DFT results

Crystal & Case & Method & Remark & Result \\
\hline
the reaction Al(C2H5)3* → Al(C2H5)2* + C2H5* on Al/Co-terminated CoAl(110) precovered with 4.4 C2H5 per nm² & 0.91 nm² cell & r²SCAN+rVV10//rev-vdW-DF2 & the same calculation in rev-vdW-DF2 missed its lab check on clean surfaces' barriers; an adsorbed state may be short-lived; it may split as it lands; the layer rearranges into a higher form than its reference, and a lower one may exist; getting through the layer probably has a higher barrier; the slab's lower magnetic state isn't used & activation barrier from the adsorbed reactant 0.48 eV \\
dissociation of adsorbed Mo((CH$_3$)$_3$CN)2Cl$_2$ into Mo((CH$_3$)$_3$CN)2Cl* plus Cl* on molybdenum ((110) facet) preloaded with 14.3 Al per square nanometre & 1.75 nm² surface supercell & optB88-vdW//rev-vdW-DF2 & the same calculation in rev-vdW-DF2 missed its lab check on clean surfaces' barriers; an adsorbed state may be short-lived; it may split as it lands & activation barrier from the adsorbed reactant 0.10 eV \\
reaction ZrCpCl3* → ZrCpCl2* + Cl* on Al-terminated D023-ZrAl3(110) & - & RPBE//rev-vdW-DF2 & - & activation barrier from the adsorbed reactant 0.07 eV; energy of the transition state relative to the gas-phase reactant -0.08 eV \\
surface reaction CH$_3$CH$_2$OH_ads → CH$_2$CH$_2$OH_ads + H_ads on Ru(0001) with 9.8 × 10¹⁴ cm⁻² of preadsorbed O & 1.02 nm² surface supercell & RPBE//rev-vdW-DF2 & - & activation barrier from the adsorbed reactant 1.31 eV; reverse activation barrier from the separately adsorbed products 0.26 eV; energy of the transition state less that on the clean surface, both relative to the gas 0.25 eV \\
*Al(CH$_3$CH(CH$_2$)CH$_3$)3F → *Al(CH$_3$CH(CH$_2$)CH$_3$)3 + *F on RuAl(110) (Al/Ru termination) & - & RPBE//rev-vdW-DF2 & - & activation barrier from the adsorbed reactant 0.80 eV \\
Ta(CH$_3$)$_2$(NH)* dissociation into Ta(CH$_3$)$_2$* + NH* on the nitrogen-terminated (10$\bar{1}$1) surface of ε-TaN & - & rev-vdW-DF2 & this method missed its lab check; the saddle has no imaginary mode on a rigid slab & activation barrier from the adsorbed reactant 0.96 eV \\
adsorbed Mo(PF$_3$)$_5$ splitting into adsorbed Mo(PF$_3$)$_4$ and PF$_3$ on tetragonal MoSi$_2$(110) with Mo/Si termination & - & RPBE//rev-vdW-DF2 & only an estimate, as no saddle converged & activation barrier from the adsorbed reactant 0.47 eV \\
Me-amd* + SiCl$_2$* formation from SiCl$_2$N(C(CH$_3$)(NCH$_3$))(CH$_3$)* on (110)-oriented, Co/Si-terminated CoSi$_2$ & Me-amd: N,N'-dimethylacetamidinate & optB88-vdW//rev-vdW-DF2 & the same calculation in rev-vdW-DF2 missed its lab check & activation barrier from the adsorbed reactant 0.17 eV \\
CHCHCHCHCH* formation from adsorbed cyclopentadienyl on Rh(100) & - & RPBE//rev-vdW-DF2 & - & activation barrier from the adsorbed reactant 1.07 eV \\
reaction Ir(hfac)(CO)2* → Ir(CO)2* + hfac* on Ir(211) precovered with 7.7 O per nm² & 1.82 nm² cell, hfac: hexafluoroacetylacetonate & rev-vdW-DF2 & this method missed its lab check on clean surfaces' barriers & activation barrier from the adsorbed reactant 0.98 eV; energy of the transition state relative to the gas-phase reactant -0.42 eV \\
transfer of a cyclo[CCHCHCHCH] ligand from Ni(cyclo[CCHCHCHCH])(NO)* to the Al-terminated Ni$_2$Al$_3$(10$\bar{1}$1) surface, leaving Ni(NO)* & - & r²SCAN+rVV10//rev-vdW-DF2 & the same calculation in rev-vdW-DF2 missed its lab check; the surface itself rearranges; a lower path, on which other bonds change too, may exist; DFT didn't follow the whole path & activation barrier from the adsorbed reactant 1.72 eV \\
elementary step CCCC(CF)O* → CCCC(C)O* + F* on the Al/Cu-terminated η2-CuAl(001) surface, with cell axes ordered b < c < a & - & r²SCAN+rVV10//rev-vdW-DF2 & the same calculation in rev-vdW-DF2 missed its lab check; the surface itself rearranges & activation barrier from the adsorbed reactant 0.13 eV \\
reaction Si2H6* → SiH3SiH2* + H* on Si-terminated MnP-type RhSi(011) (axes b < a < c) precovered with 4.4 PF3 per nm² & 1.58 nm² surface supercell & r²SCAN+rVV10//rev-vdW-DF2 & the same calculation in rev-vdW-DF2 missed its lab check on clean surfaces' barriers; an adsorbed state may be short-lived; the top lies below the separated reactants or products & activation barrier from the adsorbed reactant -0.05 eV; reverse activation barrier from the separately adsorbed products 0.63 eV \\
reaction Ti(N(CH3)2)2Cl2* → Ti(CH3NCH2)(N(CH3)2)Cl2* + H* on Al-terminated γ-TiAl(110) precovered with 5.8 C2H5 per nm² & 1.37 nm² surface supercell & rev-vdW-DF2 & this method missed its lab check on clean surfaces' barriers; the surface itself rearranges; may include a further rebuilding of the surface & activation barrier from the adsorbed reactant 2.02 eV; energy of the transition state relative to the gas-phase reactant 1.45 eV \\
the reaction Al(C2H5)(dmap)* → Al(C2H5)* + dmap* on Al/Cu-terminated θ-CuAl2(101) & dmap: 1-dimethylamino-2-propoxide & rev-vdW-DF2 & this method missed its lab check & activation barrier from the adsorbed reactant 1.45 eV \\
CHCHCHCHCH* formation from adsorbed cyclopentadienyl on Cu(111) & - & r²SCAN+rVV10//rev-vdW-DF2 & the same calculation in rev-vdW-DF2 missed its lab check & activation barrier from the adsorbed reactant 1.86 eV \\
reaction CO2* → CO* + O* on Ni-terminated δ-Ni2Si(100) (axes b < a < c) precovered with 5.7 CO per nm² & 1.05 nm² surface supercell & rev-vdW-DF2 & this method missed its lab check on clean surfaces' barriers; the layer rearranges into a higher form than its reference, and a lower one may exist & activation barrier from the adsorbed reactant 0.67 eV; reverse activation barrier from the separately adsorbed products 1.34 eV; energy of the transition state relative to the gas-phase reactant 0.41 eV \\
I transfer from adsorbed SiF$_2$I$_2$ to the Ni/Si-terminated NiSi(010) surface (unit cell with b < a < c) to give SiF$_2$I* and I* & - & RPBE//rev-vdW-DF2 & the reactant is unbound in this method, so this means little & activation barrier from the adsorbed reactant 0.19 eV \\
decomposition of SiH$_3$CH$_3$* to SiH$_2$CH$_3$* + H* over silicon-terminated Mo$_3$Si(110) with preadsorbed iodine (5.9 atoms/nm²) & 1.35 nm² surface supercell & optB88-vdW//rev-vdW-DF2 & the same calculation in rev-vdW-DF2 missed its lab check on clean surfaces' barriers; the layer rearranges into a higher form than its reference, and a lower one may exist; getting through the layer probably has a higher barrier & activation barrier from the adsorbed reactant 0.68 eV; reverse activation barrier from the separately adsorbed products 0.18 eV; energy of the transition state relative to the gas-phase reactant 0.38 eV \\
reaction Co(tmeda)Cl2* → Co(CH3N(CH2)CH2CH2N(CH3)CH3)Cl2* + H* on Co/Si-terminated CoSi(100) precovered with 2.6 N(CH3)2 per nm² & 1.56 nm² cell, tmeda: tetramethylethylenediamine & RPBE//rev-vdW-DF2 & an adsorbed state may be short-lived; the barrier may be far too high, as the path may not begin at the reactant's lowest pose; the reactant is unbound in this method, so this means little & activation barrier from the adsorbed reactant 1.69 eV \\
the reaction HfCp2Cl2* → Hf(cyclo[CCHCHCHCH])CpCl2* + H* on Si-terminated HfSi(210) (axes b < c < a) & - & optB88-vdW//rev-vdW-DF2 & the same calculation in rev-vdW-DF2 missed its lab check & activation barrier from the adsorbed reactant 0.83 eV; energy of the transition state relative to the gas-phase reactant -1.24 eV \\
CH$_3$CH(C)NCHCNC(CH)CH$_2$* → CH$_3$CH(C)NCHCNCCH$_2$* + CH* on Ni(111) & - & RPBE//rev-vdW-DF2 & - & activation barrier from the adsorbed reactant 0.43 eV \\
reaction HfH(cyclo[CCHCHCHCH])(NH)Cl* → HfH(NH)Cl* + cyclo[CCHCHCHCH]* on Hf/N-terminated HfN(100) & - & RPBE//rev-vdW-DF2 & the saddle has no imaginary mode on a rigid slab; an earlier saddle may be higher & activation barrier from the adsorbed reactant 1.15 eV \\
the reaction Si3H8* → SiH3SiH2SiH2* + H* on Si-terminated tetragonal WSi2(112) precovered with 9.6 CO per nm² & 1.24 nm² cell & rev-vdW-DF2 & this method missed its lab check on clean surfaces' barriers; the surface itself rearranges; the layer rearranges into a lower form than its reference; the layer has a lower arrangement that the search missed; counts from the reactant's rearranged layer; the top may be too high, as its layer is in a higher form than the reactant's; the search may have missed a lower arrangement of the layer; may include a further rebuilding of the surface; the layer is metastable; only an estimate, as no saddle converged; the top lies below the separated reactants or products & activation barrier from the adsorbed reactant 1.09 eV \\